Calculated properties

- Al [Fm-3m], substrate-free layer, 1.83 nm thick, parallel to the (110) plane, 13 atomic layers: r2SCAN g(EF), electronic density of states per atom at the Fermi level 0.393 states/(eV atom)